Simulation summary

Crystal & Space group & Functional & Result \\
\hline
B6Si & R-3m & DFT-LDA & density of states within about 0.4 eV of the Fermi level 0.136 states/eV per atom \\
BiSnCu & F-43m & HSE06 hybrid DFT & volume 24.5 Å³/atom \\
InSbO4 & F-43m & HSE06 hybrid DFT & theoretical smallest direct gap 3.688 eV \\
Co2Zr2Ca & I4/mmm & r2SCAN meta-GGA & formation energy 0.03 eV/atom \\